First-principles data

ZnGdCsTe3 [No. 63]
functional: B3LYP
calculated electronic band gap: 2.65 eV
lab value: band gap 2.12 eV (orthorhombic, approximate)

vacancy-ordered double perovskite SnCs2Br6, on the r2SCAN+rVV10 structure
functional: HSE06 with spin-orbit coupling
calculated electronic band gap: 2.25 eV